First-principles data

glassy Si–Al–Ca–O–N (21.9 at.% Si, 14.1 at.% Al, 5.4 at.% Ca, 35.2 at.% O and 23.4 at.% N)
functional: r²SCAN+rVV10
remark: a learned potential made the glass
density: 2.869 g/cm³
Young's modulus: 137 GPa
mean coordination of the cations: 4.33
mean bond length: 1.871 Å
formation energy: -2.30 eV/atom

glassy Si–Mg–O–N (24.4 at.% Si, 15.6 at.% Mg, 51 at.% O and 9 at.% N)
functional: r²SCAN+rVV10
remark: a learned potential made the glass
density: 2.751 g/cm³
Young's modulus: 106 GPa
mean coordination of the cations: 4.23
mean bond length: 1.809 Å
formation energy: -2.67 eV/atom